{"formula": "Hf₀.₅Zr₀.₅O₂ (polar orthorhombic, Pca2_1) co-doped with La on 12.5% and Ti on 6.25% of cation sites, with charge-compensating vacancies on 3.12% of the O sublattice", "case": "mechanically free, single Hf₁₃Zr₁₃La₄Ti₂O₆₂ SQS, monodomain, long axis as 1, polarization as 3, sign of P taken from the fluorite reference", "xc": "r2SCAN meta-GGA", "remark": "not checked against measurements", "piezoelectric stress constant e31 [C/m²]": -0.30, "piezoelectric stress constant e32 [C/m²]": -0.54, "piezoelectric stress constant e15 [C/m²]": 0.11, "piezoelectric stress constant e24 [C/m²]": 0.76}